DFT results

We ran PET-OMAD-S (machine-learned potential) on K2TeI2Br2 in #38 and found that its volume per atom is 38.4 A^3/atom.
We ran r2SCAN on Ti2ZrGeO8 in #8 (at 10 gigapascals) and found that its a is 10.39 angstrom, its b is 3.764 angstrom, its c is 7.497 angstrom, its mass density is 4.707 g cm⁻³, its mean nearest-neighbour distance is 1.889 angstrom and its shortest O nearest-neighbour distance is 1.845 angstrom.